Simulation summary

Within PBEsol on rescaled r²SCAN geometries, one Cl atom captured by the Nb monovacancy in Al3Nb [I4/mmm] (remark: not checked against measurements) is found to have a log10 of the vacancy concentration per host atom required to trap 50% of the Cl at 100 °C of -62.0, a log10 of the vacancy concentration per host atom required to trap 50% of the Cl at 400 °C of -34.4 and a log10 of the vacancy concentration per host atom required to trap 50% of the Cl at 800 °C of -21.6.
One Cl atom captured by the B monovacancy in ZrB2 [P6/mmm] was studied in RPBE on rescaled r²SCAN geometries (remark: not checked against measurements), where its log10 of the vacancy concentration per host atom required to trap 50% of the Cl at 100 °C equals -84.4, its log10 of the vacancy concentration per host atom required to trap 50% of the Cl at 400 °C equals -47.1 and its log10 of the vacancy concentration per host atom required to trap 50% of the Cl at 800 °C equals -29.9.